Simulation summary

compound; space group; functional; result
NiGeF6; P-31c; r2SCAN+U; "electrons per atom (filled shells, Ni 3d) 8.1; band centre from the valence band top (filled shells, Ni 3d) -1.35 eV; electrons per atom (filled shells, Ge 4s) 0.5; band centre from the valence band top (filled shells, Ge 4s) -7.75 eV; electrons per atom (filled shells, Ge 4p) 0.7; band centre from the valence band top (filled shells, Ge 4p) -4.87 eV"
Ag3Ni(PO4)2; C2/m; r2SCAN+U; "electrons per atom (filled shells, Ag 4d) 9.8; band centre from the Fermi level (filled shells, Ag 4d) -2.01 eV; electrons per atom (filled shells, Ni 3d) 8.2; band centre from the Fermi level (filled shells, Ni 3d) -3.16 eV; electrons per atom (filled shells, P 3p) 1.1; band centre from the Fermi level (filled shells, P 3p) -6.05 eV"